First-principles data

crystal  system  theory  remark  mean H-Al ICOHP for added H bonded to 2 Al [eV]  mean H-Al bond order (ICOBI) for added H bonded to 2 Al
H-covered Al(110) at a coverage of 4.4 H atoms/nm², starting from the clean surface  in-plane supercell area: 0.90 nm2  r²SCAN+rVV10  a rebuilt layer, which a real surface needn't reach; from a provisional projection  -3.14  0.41